Simulation summary

compound, theory, remark, ΔE_diss(0 K) [eV]
the gas-phase dissociation SiCl2BrI⁻ → SiClBrI + Cl⁻, ωB97M-V//ωB97X-D3(BJ), not checked against measurements, 2.29
gas-phase dissociation SnMe3Ph⁻ → SnMe3⁻ + Ph, ωB97M-V//ωB97X-D3(BJ), not checked against measurements; the ion is at best metastable, 1.27
Mo(C6H6)(CO)3⁺ → C6H6⁺ + Mo(CO)3 (gas phase), ωB97M-V//ωB97X-D3(BJ), not checked against measurements, 4.77
removal of one neutral fluorine atom from gaseous SnHF⁻ to leave SnH⁻, ωB97M-V//ωB97X-D3(BJ), not checked against measurements, 4.96